non-crystalline Al2O3 layer over a non-crystalline InGaZn4O7 underlayer, Al atom (bonded to 5 O at 1.80 to 2.10 Å; 4.1 Å from the defect's centre; 3.1 Å into the amorphous Al2O3 from the interface) at an O vacancy with added 2 H (charge +4; 0.3 Å into the amorphous InGaZn4O7 from the interface) in a stack by PBEsol ΔSCF on HSE06 geometries (remark: atoms' shifts narrowly missed their lab check; one small model of the interface; includes a wider rearrangement of the stack; atoms move off their sites; the passivant doesn't stay bonded at the defect; the frozen core made Al's shifts 12% off in test molecules) => core-level Al 2p binding-energy shift (relative to the same atom without the defect) 1.67 eV, initial-state part of the Al 2p shift (relative to the same atom without the defect) 1.67 eV, final-state (screening) part of the Al 2p shift (relative to the same atom without the defect) 0.00 eV
loss of one H atom from adsorbed CH2N to the surface, forming HCN* and H*, on Al-terminated Al3Ta(110) by harmonic transition-state theory on RPBE//rev-vdW-DF2 (remark: a lower minimum than the products' lies just after the saddle) => log10 of the backward rate constant in s⁻¹ (300 °C, per site at unit coverages) 8.0
single gas-phase pair of neutral Br and Sr atoms, lowest electronic state found, relative to the separate atoms by scalar-relativistic ωB97M-V (remark: not checked against measurements) => interaction energy (0.3 Å apart) 8476.3 eV, interaction energy (0.35 Å apart) 5733.2 eV, interaction energy (0.4 Å apart) 3967.8 eV, interaction energy (0.45 Å apart) 2854.6 eV, interaction energy (0.5 Å apart) 2130.4 eV, interaction energy (0.6 Å apart) 1152.2 eV
reaction Al(hfac)(CH3)* → Al(hfac)* + CH3* on Al-terminated θ-CuAl2(001), hfac: hexafluoroacetylacetonate by r²SCAN+rVV10//rev-vdW-DF2 (remark: this method puts whole depositions too far uphill) => reaction energy (each species adsorbed separately) 0.92 eV
elementary step SiHI2* → SiI2* + H* on the Si-terminated (011) surface of PtSi (axes b < a < c) by optB88-vdW//rev-vdW-DF2 (remark: not checked against measurements) => reaction energy (each species adsorbed separately) -0.36 eV
4-layer stack of InSe in AbbA BccB CaaC AbbA stacking, sites lettered from the bottom, anions in capitals, doped by two symmetric gates, carriers at 300 K, atoms held fixed by rev-vdW-DF2 (remark: not checked against measurements) => share of the carriers on layer 1 from the bottom with 0.3×10¹³ electrons per cm² 0.21, share of the carriers on layer 2 from the bottom with 0.3×10¹³ electrons per cm² 0.26, share of the carriers on layer 3 from the bottom with 0.3×10¹³ electrons per cm² 0.28, share of the carriers on layer 4 from the bottom with 0.3×10¹³ electrons per cm² 0.25, share of the carriers on layer 1 from the bottom with 1×10¹³ electrons per cm² 0.22, share of the carriers on layer 2 from the bottom with 1×10¹³ electrons per cm² 0.27
loss of one Br atom from adsorbed SiHBr3 to the surface, forming SiHBr2* and Br*, on Si-terminated TaSi2(10-12) by RPBE//rev-vdW-DF2 (remark: a lower path, on which other bonds change too, may exist; the reactant is unbound in this method, so this means little) => activation barrier from the adsorbed reactant 0.43 eV
gas-phase dissociative ionization e⁻ + SiH2(OMe2) → SiH2 + Me2O⁺ + 2 e⁻ by B2GP-PLYP-D3(BJ)//ωB97X-D3(BJ) (remark: not checked against measurements) => thermochemical threshold energy at 0 K 10.67 eV
ordered Ga0.125Al0.875N (space group Cm, #8), point defect C_i, an ordered alloy, with the pure elements as reservoirs by DFT-HSE06 (remark: a lower state may be missing; not checked against measurements) => formation energy with Fermi level at valence band top (charge -1) 10.22 eV, formation energy with Fermi level at valence band top (charge -2) 14.62 eV
self-trapped-hole peroxide state (q = +2) in a-In-Ga-Zn-O with In:Ga:Zn = 1:3:6, on atoms within a few Å of an O site at the top of the valence band, originally bonded to Ga at 1.87 Å, Zn at 1.94 Å, Zn at 1.95 Å, Zn at 2.24 Å, Fermi level at the conduction band minimum, against the perfect film by HISS (remark: a learned potential made the glass; not checked against measurements, and a related check on crystals missed; one site in one model) => formation energy (charge +2) 4.56 eV
Si(nPr)(OMe)3 adsorbed on amorphous SiO2 with 4.1 Si-CH3 per nm², coverage 0.69 per nm², intact by ωB97M-V//r²SCAN+rVV10 (remark: not checked against measurements; one small patch, and a learned potential made the glass) => adsorption energy (negative if bound) -0.80 eV
beryllium- and tin-codoped wurtzite GaN, with 16.7% and 16.7% of cation sites occupied, respectively, stress-free, one quasi-random Ga32Be8Sn8N48 cell, uniform polarization reversal through the layered hexagonal structure by r²SCAN+rVV10 => mean travel of the anions relative to the cations 1.265 Å, effective charge of an anion over its travel -2.97 e
amorphous Al2O3 layer contacted on both sides by Ru(0001), O atom (bonded to 1 Al at 1.75 Å and 3 Ru at 2.07 to 2.23 Å; 1.5 Å outside the electrode's outer plane) in a stack by r²SCAN ΔSCF (remark: atoms' shifts narrowly missed their lab check; one small model of the interface; the stack has a lower, rebuilt form; the shift's zero is unsure by a few tenths of an eV) => core-level O 1s binding-energy shift (relative to the mean line 3 to 5.5 Å from the metal in the amorphous Al2O3) -0.89 eV
gas-phase DI channel e⁻ + SiH2BrI → 2e⁻ + SiHBrI⁺ + H by PBE0-D3(BJ)//ωB97X-D3(BJ) (remark: not checked against measurements) => thermochemical threshold energy at 0 K 11.11 eV
interstitial oxygen in amorphous indium gallium oxide (In:Ga = 1:5), at a site where it rests at charge 0 as a peroxide ion, with O bonded to Ga at 1.97 Å, Ga at 2.01 Å, and O bonded to Ga at 1.95 Å, In at 2.23 Å by DFT-HSE06 (remark: a learned potential made the glass; not checked against measurements, and a related check on crystals missed; one site in one model) => transition level above valence band (0/-2) 2.13 eV
otherwise Cl-covered Si(001)-(2×1) with SB steps (rebonded), reaction Cl* + H* → HCl(g) (recombinative desorption) at two neighbouring rebonded atoms at a step's foot (Si-Cl and Si-H), 4.73 nm² cell by HSE06-D3(BJ)//r²SCAN+rVV10 (remark: not checked against measurements) => reaction energy (to the separated products) 3.13 eV, reaction energy (to the adsorbed products, before desorption) 2.85 eV, desorption energy of the gaseous product 0.28 eV
monoclinic hafnium oxide (space group P2_1/c, #14), C_O–H_i, on the O site with 4 Hf neighbours at a mean 2.20 Å, net spin 1 μB at charge 0 and 0 μB at charge -1, in a metastable form at charge 0 by HISS (remark: one charge is never the lowest (negative U); the host also self-traps holes; such values missed their lab check) => vertical emission energy if radiative (hole capture at charge -1) 2.13 eV, vertical photoionization energy (hole release from charge 0) 4.40 eV
Σ41 (910)[001] symmetric tilt grain boundary in bcc Nb by RPBE (remark: not checked against measurements; may depend on the cell's size) => work of separation 3.71 J/m²
gaseous Pb(OH), name: hydroxolead by binary-encounter-Bethe (BEB) theory on Hartree-Fock orbitals with an ωB97M-V threshold (remark: not checked against measurements; too low, as an outer core shell is left out) => total electron-impact ionization cross section at 8 eV 0.258 Å², total electron-impact ionization cross section at 10 eV 0.801 Å², total electron-impact ionization cross section at 12 eV 1.29 Å², total electron-impact ionization cross section at 15 eV 2.17 Å², total electron-impact ionization cross section at 20 eV 3.49 Å², total electron-impact ionization cross section at 30 eV 5.07 Å²
Al(CH3)F* → AlF* + CH3* on Mo(110) by RPBE//rev-vdW-DF2 (remark: this method puts whole depositions too far uphill) => reaction energy (each species adsorbed separately) -0.41 eV
4H-SiC (space group P63mc), Pb on C's site, on the 2b site with 4 Si neighbours at a mean 1.88 Å by r²SCAN with HSE06 band edges (remark: such peaks were too low in GaN) => emission peak if radiative (electron capture at charge +1) 1.52 eV
MoO2(HBr)(NH)_ads → MoO2(NH)_ads + HBr_ads on Mo2N(001) (β phase, Mo/N surface termination) by optB88-vdW//rev-vdW-DF2 (remark: this method puts whole depositions too far uphill) => reaction energy (each species adsorbed separately) -0.24 eV
zinc sulfide (space group F-43m, #216), CTB on (111), a rotation twin, with 2×10²⁰ free electrons per cm³ by HSE06 on r²SCAN geometries (remark: not checked against measurements; the cell has little or no gap) => fault energy 3.3 mJ/m²
reaction [HfF2(OH)3(H2O)]⁻ (octahedral, singlet) → [HfF2(OH)3]⁻ (trigonal bipyramidal, singlet) in water, balanced by liquid water by PBE0-D3(BJ)/SMD//B3LYP-D4 with no outer waters (remark: not checked against measurements) => standard Gibbs energy change at 25 °C 2.8 kJ/mol
disordered RuO2 layer on Ru(0001), with 3.8 OH per nm² (a model of ruthenium's native oxide), reaction O-H* + Ru(tmm)(CO)3 → O-Ru(CO)3(tmm·H)* (Ru(tmm)(CO)3 = tricarbonyl(trimethylenemethane)ruthenium) at a full inhibitor layer of (dimethylamino)trimethylsilane (bound by SiMe3(NMe2) + H* → SiC3H9* + C2H7N; 2.5 per nm²), less one molecule per cell,, 1.57 nm² cell by r²SCAN+rVV10 (remark: one patch of a glass that a learned potential made; other bonds change too) => reacting H-C distance at the transition state 1.40 Å, reacting Ru-O distance at the transition state 2.95 Å, reacting O-H distance at the transition state 1.34 Å, reacting Ru-C distance at the transition state 2.34 Å
(2×1) Ge(100) with one chlorine atom chemisorbed on each atom of the surface dimers, etch step (*Ge)2(*GeCl)GeCl + NH3(g) → (*Ge)2(*GeCl)Ge(NH2) + HCl(g) (NH3 replacing Cl), 1.28 nm² cell by HSE06-D3(BJ)//r²SCAN+rVV10 (remark: not checked against measurements) => adsorption energy before reaction (negative if bound) -0.39 eV, reaction energy (from the separated reactants to the separated products) 0.63 eV, reaction energy (from the separated reactants to the adsorbed products, before desorption) 0.38 eV, desorption energy of the gaseous product 0.25 eV
gas-phase dissociative ionization e⁻ + iPrCp → C8H10⁺ (SMILES CC(C)C1=CC=C[C]1) (rearranged) + H + 2 e⁻, parent molecule: isopropylcyclopentadienyl radical by PBE0-D3(BJ)//ωB97X-D3(BJ) (remark: not checked against measurements) => thermochemical threshold energy at 0 K 11.85 eV
the gas-phase ligand exchange BBr3 + AlCl3 → BBr2Cl + AlBrCl2 by r²SCAN-D4//ωB97X-D3(BJ) (remark: not checked against measurements) => transition-state enthalpy at 298 K (relative to the separated reactants, singlet path, step 1 of 2) -23.7 kJ/mol
dissociation of SiH3OC(CH3)(CHC(CH3)(O))* into SiH2OC(CH3)(CHC(CH3)(O))* and H* on Si-terminated RhSi(011) (MnP structure, b < a < c setting) by RPBE//rev-vdW-DF2 (remark: the saddle is mainly another motion than the bond's breaking) => energy of the transition state relative to the gas-phase reactant -0.27 eV
gaseous Ge(dmamp)2, name: bis(1-dimethylamino-2-methyl-2-propoxo)germanium by PBE0-D3(BJ)//ωB97X-D3(BJ) (remark: not checked against measurements; the ion is at best metastable) => adiabatic electron affinity (the anion is rearranged) -0.51 eV, anion vertical detachment energy (the anion is rearranged) 0.76 eV
amorphous In-Ga-Zn-O (In:Ga:Zn = 1:3:2), Ga atom (neighbours O at 1.80, 1.81, 1.89 and 1.89 Å; nearest metal Ga at 3.09 Å; 2.49 Å from the defect) at interstitial H (charge 0; as H on metal; nearest metals Zn at 1.9 Å, Zn at 2.5 Å, Ga at 2.5 Å, Zn at 2.7 Å and Ga at 3.0 Å) by HSE06 on r²SCAN geometries (remark: a learned potential made the glass; the structure isn't a minimum in HSE06; this form is never the stable one in HSE06) => net s spin on the atom (in its PAW sphere) -0.003 electrons, net p spin on the atom (in its PAW sphere) -0.004 electrons, net d spin on the atom (in its PAW sphere) 0.000 electrons
the gas-phase dissociative electron attachment e⁻ + MoCl3(NCMe)2 → MoCl3(NCMe)⁻ + MeCN, NCMe: acetonitrile by B2GP-PLYP-D3(BJ)//ωB97X-D3(BJ) (remark: not checked against measurements) => thermochemical threshold energy at 0 K -1.07 eV